Simulation summary

compound & symmetry & method & result \\
\hline
NiB2S4O16 & C2/c & HSE & calculated E$_{gap}$ 5.71 eV \\
Sr(AsF6)F & P-1 & r²SCAN & a-axis hole effective mass 1.1 m_e \\
Fe$_2$RhPt & P4/mmm & r²SCAN & Fe 3d orbital occupancy per atom 6.4; band center ε_3d − E$_F$ of occupied Fe states -3.80 eV; Rh 4d orbital occupancy per atom 8.4; band center ε_4d − E$_F$ of occupied Rh states -2.90 eV; Pt 5d orbital occupancy per atom 9.0; band center ε_5d − E$_F$ of occupied Pt states -4.13 eV \\
SrPtO3 & P63mc & r2SCAN shifted to the HSE06 gap & direct-transition absorption onset at α = 1 × 10⁴ cm⁻¹ 4.16 eV; calculated blueshift of the absorption onset from the bandgap 0.50 eV; direct-transition absorption onset at α = 10 × 10⁴ cm⁻¹ 4.52 eV; direct optical absorption coefficient α at λ = 589 nm 0.00 per μm; η$_{max}$ of an ideal 0.5 μm thick solar cell (direct transitions only) 0.0 % \\
Tl$_3$Bi(AsO$_4$)$_2$ & P$\bar{3}$m1 & r²SCAN & ΔE(VB1–VB2) 0.04 eV \\
Cs2RuO4 & Pnma & r²SCAN & slope of E$_g$ versus pressure -8.5 meV/GPa; calculated hydrostatic deformation potential of the gap (dE_g/dlnV) 0.19 eV; calculated slope of the minimum direct gap vs. ln(V/V$_0$) 0.17 eV; d(log moment)/d(log volume) 0.03; bulk modulus 22.9 GPa \\
UHg3F6 & P-31m & r2SCAN+rVV10 & atomic volume 17.0 Å³/atom \\
Sc$_2$Ni$_{12}$As$_7$ & P$\bar{6}$ & r²SCAN & calculated E$_{gap}$ 0.00 eV \\
Cr$_2$AsN & Pmmn & r2SCAN + SOC & MAE per unit volume 0.56 MJ/m³; magneto-crystalline anisotropy energy E$_{MCA}$ 0.086 meV per magnetic atom \\
Ba$_2$Au$_3$Ga$_4$Al & P$\bar{4}$m2 & r²SCAN & calculated band-gap energy (incl. SOC) 0.00 eV \\
Ba$_2$GaSbO & P2$_1$/m & r2SCAN + SOC & valence-band spin splitting 0.00 meV; spin-splitting coefficient α$_{VB}$ 0.00 eV Å; spin-splitting energy ΔE (CB) 0.00 meV; linear spin-splitting coefficient of the conduction band 0.00 eV Å \\
RbBBr$_4$ & Cmcm & r2SCAN+rVV10 & ΔE(VB1–VB2) 0.00 eV \\
Ba$_{13}$Sn$_8$Si$_6$P$_{22}$ & I$\bar{4}$2m & r2SCAN+rVV10 & m$_e$* 0.85 m_e \\
Mn$_2$GaCr$_3$O$_8$ & R$\bar{3}$m & r2SCAN+U shifted to the HSE06 gap & direct-transition absorption onset at α = 1 × 10⁴ cm⁻¹ 4.17 eV; calculated blueshift of the absorption onset from the bandgap 0.30 eV; direct-transition absorption onset at α = 10 × 10⁴ cm⁻¹ 4.70 eV; direct optical absorption coefficient α at λ = 589 nm 0.00 per μm; η$_{max}$ of an ideal 0.5 μm thick solar cell (direct transitions only) 0.0 % \\
La$_3$CoSn & P$\bar{1}$ & r²SCAN & average Bader charge of La 0.88 e; average Bader charge of Co -1.15 e; average Bader charge of Sn -1.48 e \\
Sr2TaN3 & Cmc21 & r²SCAN & m$_e$* 0.56 m_e \\